Simulation summary

formula & system & functional & remark & vibration angle of the defect's N atom with respect to the c-axis [deg] \\
\hline
wurtzite gallium mononitride & complex formed by a boron atom occupying a gallium lattice site and a native nitrogen interstitial, charge +3, Cs symmetry, local vibrational mode: the 6th highest of 13 & r2SCAN & may lie within the host's longitudinal optical band & 33 \\